Computed values

PBE0@PBE gives a sheet of SnBiSbS4 [R3m] (2 layers) (remark: doubtful) an E_vac − E_VBM of 6.43 eV.